polar orthorhombic (Pca21) Hf0.5Zr0.5O2 with Gd on 12.5% of the cation sites and compensating vacancies on 3.12% of the O sites, clamped to the polar phase's (001) plane at +2% biaxial strain, in its own lowest orientation, one quasi-random Hf14Zr14Gd4O62 cell / r²SCAN+rVV10 / average Bader charge of Gd: 2.21 e / average Bader charge of Hf: 2.72 e / average Bader charge of Zr: 2.68 e / average Bader charge of O: -1.36 e
non-polar Pbcn phase of Hf₀.₇₅Zr₀.₂₅O₂ with 6.25% of the cations replaced by Gd and 1.56% of the O sites vacant for charge compensation, stress-free, one quasi-random Hf23Zr7Gd2O63 cell / r²SCAN+rVV10 / average Bader charge of Gd: 2.21 e / average Bader charge of Hf: 2.73 e / average Bader charge of Zr: 2.70 e / average Bader charge of O: -1.37 e
gadolinium-doped Hf₀.₇₅Zr₀.₂₅O₂, antipolar orthorhombic phase (Pbca), 12.5% of cation sites doped, 3.12% of oxygen sites vacant as compensation, stress-free, one quasi-random Hf21Zr7Gd4O62 cell / r²SCAN+rVV10 / average Bader charge of Gd: 2.21 e / average Bader charge of Hf: 2.72 e / average Bader charge of Zr: 2.68 e / average Bader charge of O: -1.37 e
polar orthorhombic (Pca21) HfO2 with Gd on 12.5% of the cation sites and compensating vacancies on 3.12% of the O sites, clamped to the polar phase's (001) plane at 0% biaxial strain, in its own lowest orientation, one quasi-random Hf28Gd4O62 cell / r²SCAN+rVV10 / average Bader charge of Gd: 2.21 e / average Bader charge of Hf: 2.72 e / average Bader charge of O: -1.37 e